1. SiH2(NHtBu)2 adsorbed on bare α-quartz SiO2(0001), closed by siloxane bridges, coverage 0.70 per nm², intact: HSE06-D3//r²SCAN+rVV10 (remark: not checked against measurements) binding energy to the surface (negative if bound) -0.71 eV
2. amorphous indium gallium zinc oxide with an atomic ratio of In:Ga:Zn = 3:1:2, O atom (bonded to 2 In, 1 Ga and 1 Zn; to 1 In, 1 Ga and 1 Zn without the defect; 3.99 Å from the defect) at an O vacancy holding two H (charge +2; as one H on metal and a hydroxyl; the missing O was bonded to 1 In, 1 Ga and 2 Zn; nearest metals Zn at 1.7 Å, Ga at 2.0 Å, Zn at 2.1 Å, In at 3.0 Å and Ga at 3.4 Å): DFT-r2SCAN (remark: not checked against measurements; a learned potential made the glass; includes a lasting rearrangement of the glass; without the cell's charged background, about 0.2 eV higher per unit of positive charge; with the core hole its sign may differ) initial-state O 1s core-level shift (CLS) from the mean O binding energy in the defect-free film -0.12 eV, change in the atom's initial-state O 1s binding energy on introducing the defect 0.04 eV
3. aqueous conversion of [La(OH)3(H2O)4] (roughly pentagonal bipyramidal, singlet) to [La(OH)3(H2O)2] (trigonal bipyramidal, singlet), balanced by liquid water: r²SCAN-D4/SMD//B3LYP-D4 with no outer waters (remark: not checked against measurements) ΔG° at 25 °C -12.0 kJ mol⁻¹
4. amorphous HfO2 between TiN(001) electrodes, Ti atom (bonded to 4 N at 1.98 to 2.13 Å; 3.5 Å from the defect's centre; in the electrode's outer plane) at Al on N's site (2.6 Å into the amorphous HfO2 from the electrode's outer plane) in a stack: LAK ΔSCF on r²SCAN geometries (remark: atoms' shifts narrowly missed their lab check; one small model of the interface; the stack has a lower, rebuilt form; includes a wider rearrangement of the stack; atoms move off their sites) defect-induced shift in the Ti 2p binding energy of the same atom -0.67 eV